Simulation summary

formula, system, functional, remark, activation barrier from the separately adsorbed reactants [eV]
the reaction Ir(acac)(CO)2* + O* → Ir(CO)2* + CH3C(O)2CHC(CH3)O* on Ir(111) precovered with 5.0 O per nm², "1.61 nm² cell, acac: acetylacetonate", rev-vdW-DF2, "this method missed its lab check on clean surfaces' barriers; the barrier may be too high, as the path starts above the reactants' lowest state; only an estimate, as no saddle converged", 1.91